{"formula": "polar orthorhombic (Pca21) Hf0.5Zr0.5O2 with Ca on 3.12% of the cation sites and compensating vacancies on 1.56% of the O sites", "case": "clamped to the polar phase's (111) plane at +2% biaxial strain, in its own lowest orientation, one quasi-random Zr16Hf15CaO63 cell", "xc": "r2SCAN+rVV10", "remark": "not checked against measurements", "energy relative to the polar Pca21 film [meV per formula unit]": 0.0}
{"formula": "gas-phase dissociative ionization e⁻ + AlMe3(NCMe) → AlMe2(NCMe) + CH3⁺ + 2 e⁻", "case": "NCMe: acetonitrile", "xc": "PBE0-D3(BJ)//ωB97X-D3(BJ)", "remark": "not checked against measurements", "thermochemical threshold energy at 0 K [eV]": 12.96}